formula & symmetry & system & theory & remark & hole mass (harmonic mean over directions) [m_e] \\
\hline
monoclinic WSrBa$_{2}$S$_{6}$ & C2/m & - & r2SCAN meta-GGA & doubtful & 1.683 \\
monoclinic C$_{34}$H$_{16}$ & P2$_{1}$/c & (001) biaxial strain, ε = -1.5% & r2SCAN+D3(BJ) & - & 2.428 \\
tetragonal BeCa$_{3}$N$_{2}$O & P4/mmm & - & TM & - & 0.738 \\
tetragonal MgNa$_{2}$H$_{4}$ & I4/mmm & - & DFT-LDA & doubtful & 0.934 \\